DFT results

Compound; System; Method; Remark; ΔBE_final(Zn 2p3/2) vs. substrate peak [eV]
hydroxylated wurtzite ZnO(0001) (5.6 bridging OH/nm²); "surface Zn atom (bonded to 3 O, and to Cl of the adsorbate; 1.3 Å below the adsorbate-free surface's top heavy atom) beside intact adsorbed AlCl3, adsorbed at a surface density of 0.92 × 10¹⁴ per cm²"; r²SCAN ΔSCF on r²SCAN+rVV10 geometries; "its lab check passed, but had no case like this; the slab has an unscreened polarization field; partly dissociated, with a bond stretched by over 18%; at best metastable, as a reacted form is lower; a bond of the surface opens"; 0.08